Computed values

When Sn substitution for Si at the Σ11 (113)[1-10] symmetric tilt GB in fluorite CoSi₂ (substituting for Si 1.4 Å from the boundary plane, one solute atom per 0.94 nm²) is calculated with DFT (r2SCAN) (remark: not checked against measurements), the segregation energy relative to a substitutional site in bulk CoSi₂ (negative = favorable segregation) is -0.94 eV.